Computed values

rhombohedral ordered Hg0.4Zn0.6S0.2Te0.8 [R3m]; PET-MAD-S 1.6 (machine-learned potential); B0: 46 GPa